AM05 gives the Zr-Ag compound ZrAg5 (Cmmm, No. 65) (cell parameters taken from ZrPd5) a density of states within about 0.2 eV of the Fermi level of 0.681 states/eV per atom.

LAK predicts that YB2C2 (I4/mcm, No. 140) has a density of states within about 0.2 eV of the Fermi level of 0.159 states/eV per atom.

SCAN predicts that the Mg-Pt compound MgPt (P4/mmm, No. 123) has a density of states within about 0.2 eV of the Fermi level of 0.226 states/eV per atom.

mBEEF predicts that InAu2Sb (indium gold antimonide) (R-3m, No. 166) ([1-100] axis strained uniaxially by +2.4%) has a density of states within about 0.2 eV of the Fermi level of 0.438 states/eV per atom, a mean Fermi velocity of 10.86 10⁵ m/s and a uniaxial stress, positive in tension of 0.209 GPa.